Crystal & Symmetry & System & Theory & Remark & Result \\
\hline
unpassivated germanium (100) in the p(2×2) tilted-dimer structure & - & S atom (bonded to 2 H, and to Ge of the surface) of intact adsorbed H2S, surface concentration Γ = 0.78 nm⁻² & r2SCAN ΔSCF on r2SCAN+rVV10 geometries & not checked against measurements & S 2p3/2 CLS in the initial-state approximation, relative to S bonded to 2 H in an isolated H2S molecule 2.24 eV \\
bare Ta(110) following oxygen adsorption, 6.5 × 10¹⁴ cm⁻² O added & - & simulation cell with a 0.92 nm² cross-section parallel to the surface & r2SCAN+rVV10 & this method missed its lab check on level shifts & WF 4.47 eV; shift in work function (ΔΦ) caused by the surface modification -0.47 eV \\
homogeneous gas reaction in which Ir(CH2CHCH2)(CO)3 oxidatively adds CH4 to afford IrH(CH2CHCH2)(CH3)(CO)3 & - & - & ωB97M-V//ωB97X-D3(BJ) & - & Eckart transmission coefficient for the highest-energy transition state at 100 °C 1.9; Eckart transmission coefficient for the highest-energy transition state at 200 °C 1.5; Eckart transmission coefficient for the highest-energy transition state at 300 °C 1.3; Eckart transmission coefficient for the highest-energy transition state at 400 °C 1.2 \\
Ti48W12N40 in amorphous form & - & structure obtained by quenching the liquid & PBEsol & a learned potential made the glass & N(E_F) 0.51 states/(eV atom) \\
clean Ru(0001) surface & - & band of the rock of CH3 bonded to C (mixed with the skeletal bend at C bonded to two C and O; the higher in wavenumber of 2 such; 8 modes per cell) at the reacting site after the step Cu(acac)2 → Cu(acac)* + acac*, cell covering 1.0 square nanometres & r2SCAN+rVV10 & the product may have lower forms & relative contribution of the named vibration to the band 63 % \\
reaction AlH(MeCp)* → Al(MeCp)* + H* on Al-terminated D023-ZrAl3(110) & - & - & rev-vdW-DF2 & this method puts whole depositions too far uphill & surface reaction energy ΔE, each adsorbate in its own cell 0.05 eV \\
a-In–Ga–Zn–O with cation ratio In:Ga:Zn = 5:1:3 & - & O atom (bonded to 3 In and 1 Ga at 1.99 to 2.30 Å), undefected host, quenched structure no. 6 & r2SCAN with semicore states & such values missed their lab check; a learned potential made the glass & C_Q (e²qQ/h) of ¹⁷O -1.13 MHz \\
ZrO2(-111) (monoclinic, clean surface) & - & C atom (bonded to 3 H and C; 1.9 Å above the adsorbate-free surface's top heavy atom; one of 2 alike) of intact adsorbed AlEt3, surface concentration Γ = 0.75 nm⁻² & r2SCAN on r2SCAN+rVV10 geometries & - & Bader charge on C in the ground state -0.01 e; atoms-in-molecules (AIM) charge on C with the core vacancy present and its charge counted -1.09 e; change in adsorbate Bader electron population from the ground state to the core-hole state (overestimates electron transfer) 0.10; full span of initial-state C 1s XPS shifts within the set of like atoms (highest − lowest) 0.30 eV \\
gallium mononitride & - & nearest-neighbor Zn_Ga–Al_Ga pair, overall spin moment 1 μB when the defect charge is 0, 0 μB when it is -1 & HISS & this method missed its lab check & charge-state transition level (0/−) referenced to the VBM 0.67 eV; charge-state transition level (0/−) under the CBM 3.39 eV \\
dissociation of adsorbed SiHCl3 into SiHCl2* and Cl* on Si-terminated WSi2(112) (tetragonal phase) bearing 4.0 N(CH3)2 per nm² & - & 1.24 nm² of surface per periodic cell & r2SCAN+rVV10//rev-vdW-DF2 & the same calculation in rev-vdW-DF2 missed its lab check on clean surfaces' barriers; the barrier may be too low, as DFT didn't follow the whole path & energy barrier for the surface reaction from the adsorbed initial state 1.11 eV; reverse reaction barrier with respect to separately adsorbed products 1.89 eV; saddle-point energy with respect to the gaseous reactant 0.72 eV \\
a Si dangling bond (backed by three Si) near the interface of HfSiO4 on Si(001) & - & 0.5 Å into the Si from interface 2, the lower (001) face of Si against HfSiO4, total charge 0, reaction: Si-H + H′2 → Si-H′ + HH′ & r2SCAN+rVV10 & one path at one site in one model; the same calculation in HSE06 missed its lab check & energy barrier from the initial state to the transition state 2.44 eV; reverse reaction barrier 2.45 eV; reaction energy ΔE_r (E_FS − E_IS) -0.01 eV \\
Zn2SnO4 (P4122) with Zr on 3.12% of the Zn sites (7.7×10²⁰ cm⁻³) & - & periodic array of neutral dopants, site beside 6 O, at the undoped r2SCAN lattice, site symmetry 2, no spin-orbit coupling & TASK on r2SCAN geometries & the same calculation in HSE06 missed its lab check; another form is close in energy, and other methods may prefer it & m*_opt ∥ c (undoped host, rigid bands, same n) 0.482 m0; optical mass tensor component normal to c for undoped host bands rigidly filled to the same electron density 0.489 m0 \\
amorphous HfO2 with 6.7 OH groups/nm² & - & I atom (bonded to Ti; accepting 2 H bonds from O; one of 3 alike) of intact adsorbed TiI4, surface concentration Γ = 0.84 nm⁻² & HSE06 ΔSCF on r2SCAN+rVV10 geometries & its lab check passed, but had no case like this; one small patch, and a learned potential made the glass & BE(I 3d5/2) relative to E_vac of the surface prior to adsorption (single-line experimental calibration) 623.63 eV \\
clean rutile TiO2(110) slab & - & ordered monolayer of the carboxylic acid C12H25NO2 (R-COOH → RCOO* + H*, R = 11-aminoundecyl, H* on a surface anion), 3.49 molecules/nm², 2 per cell & BEEF-vdW on rev-vdW-DF2 geometries & this kind of calculation missed its lab check; sensitive to the slab's thickness; such changes were mostly too negative; protons moved, so the layer isn't quite the equation's product & coating-induced vacuum level shift without band bending -2.39 eV \\
(2×1)-reconstructed Si(100) surface with each dimer atom capped by a single H & - & band of the C-C stretch of CH bonded to two C (mixed with the bend of CH bonded to two C; the 2nd highest in wavenumber of 4 such; one mode per cell) at the reacting site after the step Si-H* + SiPh(OMe)3 → Si-SiPh(OMe)2* + MeOH, cell covering 1.2 square nanometres & PBEsol & not checked against measurements; the product may have lower forms & IR intensity per cell with the field normal to the surface 0.1 km/mol \\
wurtzite AlN with 16.7% Mg and 16.7% Ti on the cation sublattice & - & (0001)-oriented film at 0% biaxial strain, single Al32Mg8Ti8N48 special quasirandom structure, lowest unconstrained polarization-switching path found for 48 formula units & PBEsol & not checked against measurements & activation barrier for ferroelectric switching 64.5 meV per formula unit \\
hexagonal lanthanum sesquioxide & - & nearest-neighbor H_i–N_O pair, charge -1, spin 1/2, on the O site with 6 La at a mean 2.73 Å, about C3v symmetry, nucleus: O with 4 La at 2.33 to 2.42 Å, 3.82 Å from the atom with the most spin, mean of 3 alike & DD-PBE0 on HSE06 geometries & this charge is never the stable one & isotropic hyperfine interaction with the oxygen-17 nucleus -0.80 MHz; anisotropic part b of the ¹⁷O hyperfine interaction (A∥ = a_iso + 2b) -2.46 MHz; ¹⁷O quadrupolar coupling constant C_Q 0.79 MHz; Voronoi atomic spin population ρ 0.044 electrons \\
aqueous-phase Ta–N bond scission by F⁻ in the model cluster TaO(OH)2-NHTaO(OH)2 for the oxidised surface of tantalum nitride & - & 3 additional explicit H₂O, etchant at 1 mol L⁻¹, path starting with binding of the new group at the metal center & PBE0-D3(BJ)/SMD//B3LYP-D4 & this method missed its lab check; the change with temperature is unreliable; the metal has fewer neighbors than in many solids, so may react far more easily than its film; the metal may hold too few waters; ωB97M-V's barriers on metals are below measured ones; forms with a further bridge, which can be much lower, were left out & log10 of the per-bond transition state theory rate in s⁻¹ at 80 °C in 1 M etchant 7.5 \\
ditantalum carbide & No. 164 & Au diffusing interstitially & RPBE on r2SCAN geometries & not checked against measurements & migration barrier within the (001) plane 3.41 eV; upper limit on the migration energy for diffusion in all three dimensions 4.49 eV; formation energy of the highest transition state for Au migration, referenced to bulk Au 10.15 eV \\
an extra Ag atom in hydrogenated amorphous silicon carbide (SiC:H) with 42% H & - & Fermi level at mid-gap & HSE06 on r2SCAN geometries & not checked against measurements; the glass is a bond-switching model; no lower charge was tried & preferred charge state 0.00 e \\
reaction AlCpI* → AlI* + (Cp)* on Al/Rh-terminated RhAl(110) & - & - & harmonic transition-state theory on r2SCAN+rVV10//rev-vdW-DF2 & the same calculation in rev-vdW-DF2 missed its lab check on barriers; an adsorbate's ring lies on the surface, and has nearly left its metal & log10 k_fwd (s⁻¹) at 200 °C 9.4; log10 k_fwd (s⁻¹) at 300 °C 10.2; log10 k_fwd (s⁻¹) at 400 °C 10.7 \\
4H-carborundum & - & interstitial C paired with Si-site vanadium, 4H polytype, charge +1, spin 1, on the quasi-cubic site of Si, about C3v symmetry, nucleus: Si with 4 C at 1.85 to 1.96 Å and 1 V at 2.58 Å, 2.58 Å from the atom with the most spin, mean of 3 alike & PBEsol on HSE06 geometries & the ground state is unsure; the isotropic part lacks core polarization & Fermi-contact hyperfine coupling a for silicon-29 -11.2 MHz; anisotropic part b of the silicon-29 hyperfine interaction (where A∥ = a + 2b) -1.63 MHz \\
F-43m phase of BP with Ge-for-B substitution at 6.25% of the B positions (doping level 2.7×10²¹ cm⁻³) & - & neutral dopants on a regular lattice, r2SCAN cell of the dopant-free crystal, SOC off & r2SCAN & not checked against measurements & rigid-band E_F − E_CBM of the pure host at equal electron concentration 0.468 eV; g(E_F) of the undoped host in the rigid-band model at equal electron concentration 9.4e+21 per eV per cm³ \\
α-cristobalite SiO2(101) with 4.9 single silanols per nm² & - & band of the C-C stretch of CH bonded to two C and Hf (mixed with the bend of CH bonded to two C and Hf; the 2nd highest in wavenumber of 3 such; 6 modes per cell) at the reacting site after the step O-H* + Hf(MeCp)2Me(OMe) → O-Hf(MeCp)2Me* + MeOH, 1.6 nm² cell & rev-vdW-DF2 & not checked against measurements; the product may have lower forms & IR intensity per cell with the field normal to the surface 1.8 km/mol \\